First-principles data

NiAs-type BaO (P63/mmc) by LDA → electron effective mass 0.49 mₑ [experimental value: BaO (phase not stated): electron mass 0.86 m_e (500 to 700 K, polaron, Hall mobility)]
hexagonal SnZnSSe (P63mc, hexagonal), +1% (0001) biaxial strain, out-of-plane dimension fixed by MS-PBEl → electron effective mass 0.45 mₑ
rhombohedral VGaMg2O6 (R3, rhombohedral) by TM → electron effective mass 1.31 mₑ
PbCdSe2 (P63mc), -4.5% uniaxial strain along [11-20], other dimensions held by PBEsol → electron effective mass 0.24 mₑ
monoclinic Ge6H18F2N2Pd (C2/m, monoclinic) by r2SCAN+rVV10 → electron effective mass 1.02 mₑ
TiSiO4 (F-43m) by LDA → electron effective mass 3.44 mₑ
tetragonal CaC2 (I4/mmm, tetragonal), +4.5% (001) biaxial strain, out-of-plane dimension fixed by AM05 → electron effective mass 0.47 mₑ
monoclinic C2As2F12N2Te4 (P21/c, monoclinic) by HISS (remark: doubtful) → electron effective mass 3.32 mₑ
tetragonal Zr3Ba4S10 (I4/mmm, tetragonal) by PBEsol → electron effective mass 0.24 mₑ
orthorhombic AlGa2As3 (C222, orthorhombic) by r2SCAN (remark: doubtful) → electron effective mass 0.09 mₑ
Pt3PdS8 (R-3m) by rev-vdW-DF2 → electron effective mass 0.35 mₑ
tetragonal Y3AgAs2Te2 (P-4m2, tetragonal) by r2SCAN → electron effective mass 1.06 mₑ
Ag2CO3 (P21/m), +1.5% uniaxial strain along [100] by r2SCAN → electron effective mass 0.72 mₑ
monoclinic C30H18 (C2/c, monoclinic), pressurized to 4 GPa by r2SCAN+D3(BJ) → electron effective mass 0.83 mₑ
Cs2Au2SeS5 (C2) by TPSS → electron effective mass 0.70 mₑ
tetragonal BaFCl (P4/nmm, tetragonal) by TPSS → electron effective mass 0.55 mₑ
orthorhombic ordered BaPdSe0.5S1.5 (Ima2, orthorhombic) by r2SCAN → electron effective mass 0.54 mₑ
rhombohedral C3I3N3 (R-3c, rhombohedral), pressurized to 3 GPa by HSE06+D3 → electron effective mass 0.89 mₑ
tetragonal RbIF (I4/mmm, tetragonal) by r2SCAN → electron effective mass 0.90 mₑ
hexagonal ordered CuIn0.5Ga0.5O2 (P-6m2, hexagonal) by HSE06 → electron effective mass 0.48 mₑ
γ-SeO2, -2% isotropic strain within the (001) plane by r2SCAN+D3(BJ) (remark: doubtful) → electron effective mass 1.63 mₑ
monoclinic Ca4H6BrCl (C2/m, monoclinic), uniaxial strain ε = +1.5% along [010] by PBEsol (remark: doubtful) → electron effective mass 0.56 mₑ
tetragonal Tl2SCl4Br2 (I4/mmm, tetragonal) by PBEsol → electron effective mass 0.43 mₑ
tetragonal ZrO2 (P42/nmc, tetragonal), under +0.75% shear between [001] and [110] by r2SCAN → electron effective mass 0.83 mₑ